Calculated properties

Task: estimate the r2SCAN meta-GGA result for Ni3RuSi2 [Pmc21].
Answer: shear modulus G 85.1 GPa, Young's modulus of elasticity 228 GPa, Poisson ratio 0.34, mass per unit volume 8.07 g/cm^3, bulk modulus under hydrostatic loading 233 GPa and universal anisotropy index A^U 0.49

Task: estimate the r2SCAN meta-GGA result for In$_{15}$GaSn$_4$ [P4/mmm, No. 123].
Answer: color coordinate L* 95, CIE 1976 a* coordinate 0.00, b* coordinate in CIELAB colour space 0.00 and C*$_{ab}$ 0.00

Q: What does r2SCAN meta-GGA give for HfVInC [P6$_3$mc, No. 186]?
A: The ε$_2$^inter(3 eV) is 12 and the ε$_2$^inter(5 eV) is 13.

Task: estimate the r2SCAN meta-GGA result for MgRuTaO$_6$ [P4$_2$nm, No. 102].
Answer: magnitude of the Ru quadrupole coupling constant 7.81 MHz, highest ν$_{NQR}$(Ru) 2.30 MHz, electric field gradient V$_{zz}$ at Ta -8.06 ×10²¹ V/m², quadrupole asymmetry parameter for tantalum 0.57, magnitude of the Ta quadrupole coupling constant 618 MHz and highest ν$_{NQR}$(Ta) 128 MHz

Q: What does r2SCAN meta-GGA give for SrPd$_3$Te [I4mm, No. 107]?
A: The ρλ product along the least favorable axis is 16.1 ×10⁻¹⁶ Ω m².

Q: What does r2SCAN meta-GGA give for CaNbNi$_{10}$ [Pmmm, No. 47]?
A: The Ca 3d projected DOS at the Fermi level (states/eV per Ca atom) is 0.15, the Nb 4d projected DOS at the Fermi level (states/eV per Nb atom) is 0.94 and the Ni 3d projected DOS at the Fermi level (states/eV per Ni atom) is 0.73.

Q: What does r2SCAN+rVV10 give for C$_{12}$H$_8$ClFN$_4$O$_7$ [P$\bar{1}$, No. 2]?
A: The effective mass of electrons is 14.00 m_0.

Q: What does r2SCAN meta-GGA give for AcMgIO$_6$ [P312, No. 149]?
A: The electron density-of-states effective mass is 0.58 m_0, the effective density of states at the conduction band edge at 300 K is 1.1e+19 cm^-3, the energy difference between the first and second conduction bands is 4.06 eV, the effective hole mass is 4.9 m_0, the m$_h$* (DOS) is 14 m_0 and the effective density of states at the valence band edge at 300 K is 1.3e+21 cm^-3.

Q: What does GW (G₀W₀@r2SCAN) give for C$_6$H$_{12}$N$_6$O$_{10}$Zn [P$\bar{1}$, No. 2]?
A: The calculated smallest valence-to-conduction band separation at the same k-point is 5.57 eV, the quasiparticle renormalization factor Z at the VBM is 0.79, the Z(CBM) is 0.80, the calculated electronic band gap E$_g$ with SOC included is 5.55 eV and the calculated lowest direct bandgap including spin-orbit interaction is 5.57 eV.

Task: estimate the r2SCAN meta-GGA result for YPtAg [P$\bar{1}$, No. 2].
Answer: density of states at the Fermi energy including spin-orbit interaction 0.38 per eV per atom

Q: What does HSE06 hybrid DFT give for Ca3Fe2W2O12 [Pm]?
A: The largest absolute integrated magnetization in any Fe atomic sphere is 4.05 Bohr magnetons and the largest absolute integrated magnetization in any O atomic sphere is 0.11 Bohr magnetons.

Q: What does r2SCAN+rVV10 give for K$_3$HCl$_2$ [P$\bar{3}$m1, No. 164]?
A: The m$_e$* (∥ ab) is 0.53 m_0 and the m$_e$*[001] is 0.43 m_0.

Task: estimate the r2SCAN meta-GGA result for Sr2Y2Si2O [I4/mmm].
Answer: ⟨V$_{Bader}$⟩(Sr) 21.8 Å^3, ⟨V$_{Bader}$⟩(Y) 15.6 Å^3, ⟨V$_{Bader}$⟩(Si) 44.1 Å^3 and ⟨V$_{Bader}$⟩(O) 14.2 Å^3

Task: estimate the r2SCAN meta-GGA result for Ba$_{10}$Y$_5$Cu$_{15}$O$_{34}$ [P$\bar{1}$, No. 2].
Answer: formation energy -2.07 eV per atom

Q: What does r2SCAN shifted to the HSE06 gap give for EuGa$_2$As$_2$O$_7$ [R32, No. 155]?
A: The static index of refraction (electronic only) is 1.77, the high-frequency dielectric constant is 3.13, the n at 589 nm is 1.82, the zero-frequency electronic birefringence Δn(0) is 0.051, the optical birefringence at 589 nm is 0.045 and the E$_{onset}$ (direct absorption, α = 1/μm) is 2.72 eV.

Q: What does r2SCAN meta-GGA give for CaAgAsO$_4$ [Cmcm, No. 63]?
A: The O 2p orbital occupancy per atom is 5.1 and the DOS-weighted average of E − E$_{VBM}$ over occupied O 2p states is -3.43 eV.

Task: estimate the r2SCAN+U+rVV10 result for TlCo$_2$SbCl$_8$ [C2/m, No. 12].
Answer: effective mass of electrons along the crystallographic b axis 6.8 m_0, m$_e$* at 9° from c 11 m_0 and m$_e$* at 9° from the (100) plane normal 32 m_0

Q: What does r2SCAN meta-GGA give for Mn$_3$S$_4$ [P$\bar{1}$, No. 2]?
A: The formation energy is -0.95 eV per atom.

Q: What does r2SCAN+rVV10 give for Hg$_2$AsF$_6$ [C2/m, No. 12]?
A: The ε$_2$^inter(3 eV) is 0.05 and the ε$_2$^inter(5 eV) is 0.55.

Q: What does r2SCAN meta-GGA give for the 155Gd Mössbauer effect in Gd$_2$YMg$_3$AgAu$_2$ [Amm2, No. 38]?
A: The Gd IS (vs. SmPd$_3$ source) is 0.29 mm/s, the gadolinium nuclear quadrupole coupling e²Qq is 2.98 mm/s, the electric field gradient V$_{zz}$ at Gd is 6.78 ×10²¹ V/m² and the quadrupole asymmetry parameter for gadolinium is 0.34.

Task: estimate the r2SCAN+rVV10 shifted to the HSE06 gap result for Li3ScI6 [C2].
Answer: E$_{onset}$ (direct absorption, α = 1/μm) 3.49 eV, calculated blueshift of the absorption onset from the bandgap 0.13 eV, E$_{onset}$ (direct absorption, α = 10/μm) 3.60 eV, direct optical absorption coefficient α at λ = 589 nm 0.00 per μm and ideal PCE at 0.5 μm absorber thickness (direct transitions only) 1.3 %

Task: estimate the r2SCAN meta-GGA result for Cu$_3$Ag$_3$Zn$_2$ [Pm, No. 6].
Answer: bare plasma frequency ω$_{pl}$ 7.70 eV, rms band velocity at the Fermi level 11.1 ×10⁵ m/s, interconnect figure of merit ρλ 9.82 ×10⁻¹⁶ Ω m², lowest free-carrier plasma energy 7.08 eV, largest intraband plasma frequency 8.76 eV and figure of merit ρλ along the optimal transport axis 7.93 ×10⁻¹⁶ Ω m²

Q: What does r2SCAN meta-GGA give for MgCo$_6$As$_4$ [P$\bar{6}$m2, No. 187]?
A: The ⟨V$_{Bader}$⟩(Mg) is 5.7 Å^3, the ⟨V$_{Bader}$⟩(Co) is 11.4 Å^3 and the ⟨V$_{Bader}$⟩(As) is 16.9 Å^3.

Q: What does r2SCAN meta-GGA give for NaTl2 [I4/mmm]?
A: The density of electronic states at ε$_F$ is 0.34 per eV per atom.

Task: estimate the r2SCAN meta-GGA result for Ti$_2$CN [P4/mmm, No. 123].
Answer: reflectivity at 450 nm 36 %, reflectivity at 550 nm 31 %, reflectivity at 633 nm 31 % and reflectivity at 650 nm 32 %

Q: What does r2SCAN meta-GGA give for LaCoGa$_4$ [Pmma, No. 51]?
A: The density of electronic states at ε$_F$ is 0.24 per eV per atom.

Q: What does r2SCAN+U give for SrMo3(BO3)4 [P1]?
A: The elastic modulus c$_{24}$ is -18.2 GPa, the elastic modulus c$_{25}$ is 2.4 GPa, the elastic modulus c$_{26}$ is -46.8 GPa, the elastic modulus c$_{34}$ is -43.8 GPa, the elastic modulus c$_{35}$ is -31.6 GPa and the elastic modulus c$_{36}$ is 11.0 GPa.

Task: estimate the r2SCAN meta-GGA result for La$_3$Ni$_2$Sn$_2$ [Immm, No. 71].
Answer: average interband dielectric loss factor ε″ over the 800–2500 nm band 29

Task: estimate the r2SCAN meta-GGA result for Pd2CuAu [R3m].
Answer: density of electronic states at ε$_F$ 0.53 per eV per atom

Task: estimate the r2SCAN meta-GGA result for Tb4Ir7Ge6 [Im-3m].
Answer: color coordinate L* 78, CIE 1976 a* coordinate -5, b* coordinate in CIELAB colour space 2 and C*$_{ab}$ 6

Task: estimate the r2SCAN+rVV10 shifted to the HSE06 gap result for Rb2Tl2PbCl6 [C2/m].
Answer: E$_{onset}$ (direct absorption, α = 1/μm) 4.30 eV, calculated blueshift of the absorption onset from the bandgap 0.13 eV, E$_{onset}$ (direct absorption, α = 10/μm) 4.61 eV, direct optical absorption coefficient α at λ = 589 nm 0.00 per μm and ideal PCE at 0.5 μm absorber thickness (direct transitions only) 0.0 %

Q: What does r2SCAN meta-GGA give for Ca$_2$MgPt$_2$In$_3$ [Cm, No. 8]?
A: The shear modulus G is 25.3 GPa, the Young's modulus of elasticity is 67.5 GPa, the Poisson ratio is 0.34, the mass per unit volume is 7.71 g/cm^3, the bulk modulus under hydrostatic loading is 67.9 GPa and the universal anisotropy index A^U is 2.5.